Simulation summary

r2SCAN on HSE06 geometries run on rutile GeO2 (space group P42/mnm), Y on Ge's site, charge +1, spin 1, about C2v symmetry, nucleus: Ge with 6 O at 1.79 to 1.94 Å, 1.94 Å from the atom with the most spin, mean of 2 alike finished: C_Q(⁷³Ge) = 25.8 MHz, net spin within the atom's Voronoi cell = -0.009 electrons
r2SCAN on HSE06 geometries run on w-aluminium nitride, Ge–Ge complex (Ge_Al–Ge_Al), charge -1, spin 1/2, about Cs symmetry, nucleus: Ge with 3 N at 2.02 to 2.04 Å, part of the defect, 2.81 Å from the atom with the most spin (remark: this charge is never the stable one) finished: C_Q(⁷³Ge) = 43.7 MHz, net spin within the atom's Voronoi cell = 0.090 electrons
r2SCAN on HSE06 geometries run on alpha-aluminium oxide (space group R3̄c), Ge–Zr complex (Ge_Al–Zr_Al), charge -1, spin 1/2, about C3 symmetry, nucleus: Ge with 3 O at 2.00 to 2.01 Å, part of the defect and with the most spin finished: C_Q(⁷³Ge) = 132 MHz, net spin within the atom's Voronoi cell = 0.406 electrons
DD-PBE0 on HSE06 geometries run on cubic yttrium(III) oxide, Ge–Si complex (Ge_Y–Si_Y), charge +1, spin 1/2, on the Y site with 6 O at a mean 2.28 Å and the Y site with 6 O at a mean 2.28 Å, about C1 symmetry, nucleus: Ge with 3 O at 1.82 to 1.89 Å, part of the defect and with the most spin (remark: this charge is never the stable one; the sign means little, as η is near 1) finished: C_Q(⁷³Ge) = 21.5 MHz
HSE run on monoclinic zirconium oxide, Ge–Ge complex (Ge_Zr–Ge_Zr), charge -1, spin 1/2, about C1 symmetry, nucleus: Ge with 5 O at 1.85 to 1.97 Å, part of the defect, 4.15 Å from the atom with the most spin (remark: this charge is never the stable one) finished: C_Q(⁷³Ge) = -26.8 MHz, η = 0.84, net spin within the atom's Voronoi cell = 0.001 electrons, atomic s spin population ρ_s (PAW sphere) = 0.001 electrons
DD-PBE0 on HSE06 geometries run on wurtzite GaN (space group P63mc), Ge on Ga's site next to interstitial F, charge +1, spin 1/2, about C1 symmetry, nucleus: Ge with 4 N at 1.89 to 1.91 Å, part of the defect, 4.11 Å from the atom with the most spin (remark: this charge is never the stable one) finished: C_Q(⁷³Ge) = -12.3 MHz, net spin within the atom's Voronoi cell = 0.000 electrons